Simulation summary

1. RbBiS₂ (#166): HSE formation energy -0.81 eV atom⁻¹
2. K4Li3Be3(BF4)F12 (Cc): r2SCAN+rVV10 formation energy -3.32 eV atom⁻¹
3. Ba₂IrC₂ (#164): GGA-PBE formation energy -0.19 eV atom⁻¹
4. KAuO2 (Pmmm): r2SCAN+rVV10 formation energy -0.94 eV atom⁻¹
5. ScHfOsIr (#216): r²SCAN formation energy -0.91 eV atom⁻¹
6. TlTiOF₃ (#25): r²SCAN formation energy -3.02 eV atom⁻¹
7. RbBiCl₂F₂ (#63): r2SCAN+rVV10 formation energy -2.23 eV atom⁻¹
8. KBiF₄ (#123): r2SCAN+rVV10 formation energy -2.81 eV atom⁻¹
9. RhF3 (R-3c): r²SCAN formation energy -1.80 eV atom⁻¹ [experimental value: formation enthalpy = -143.6 kcal/mol (298 K)]
10. NaSn₂As₂ (#166): r2SCAN+rVV10 formation energy -0.33 eV atom⁻¹
11. Re₆CoGe (#187): r²SCAN formation energy 0.13 eV atom⁻¹
12. Ac₃ZrBi₂Sb₃ (#193): r2SCAN+rVV10 formation energy -1.17 eV atom⁻¹
13. ZrCuSb (#194): r²SCAN formation energy -0.43 eV atom⁻¹
14. LiSn(CN₂)N (#160): r²SCAN formation energy -0.19 eV atom⁻¹
15. Y₂RuPd (#225): r²SCAN formation energy -0.62 eV atom⁻¹
16. Cs₂NaAlCl₆ (#225): r2SCAN+rVV10 formation energy -2.19 eV atom⁻¹
17. ThPdIn (#189): r²SCAN formation energy -0.81 eV atom⁻¹
18. SbOF (#146): PBE+D3 formation energy -1.70 eV atom⁻¹
19. alpha-PdCl2 (Pnnm): r2SCAN+rVV10 formation energy -0.68 eV atom⁻¹ [experimental value: formation enthalpy = -189.9 kJ/mol (298 K)]
20. KAg₂As (#59): r²SCAN formation energy -0.18 eV atom⁻¹
21. TbRu2Sb (Fm-3m): r²SCAN formation energy -0.47 eV atom⁻¹
22. BeP₂O₄F₄ (#5): r²SCAN formation energy -2.75 eV atom⁻¹
23. rhombohedral BaCeO₃ (#167): r²SCAN formation energy -3.42 eV atom⁻¹ [experimental value: BaCeO3 (perovskite, Pnma): formation enthalpy = -1688.6 kJ/mol, or -3.5002 eV/atom (powder, 298 K, solution calorimetry)]
24. Ta₂MoBC₂ (#63): GGA-PBEsol formation energy -0.68 eV atom⁻¹